Computed values

According to RPBE, a (211) slab of DyReB4 (#55) has an adsorption energy of C by RPBE of 2.01 eV. According to r2SCAN meta-GGA, YNiO3 (Pnma) has an energy of formation of -2.52 eV per atom. At the DFT (PBEsol) level, a (10-11) slab of ZrTi3 (#194) shows a surface energy of 2.07 J/m². At the HSE06 hybrid DFT level, Ba6Ga2O (#14) shows a calculated band gap of 0.00 eV. According to r2SCAN meta-GGA, the (310) surface of Mg2AgAl (Cmcm) has a surface energy of 0.88 J/m². At the r2SCAN+U level, Ca7Ce8Re8TlH48 (#216) shows a density of 6.53 g/cm³. According to r2SCAN+rVV10, Ba3GaAs3 (#64) has a net moment of 0.00 μB per atom. According to r2SCANh, Ga15Mo8AsO48 (Fmm2) has a calculated band gap of 0.68 eV.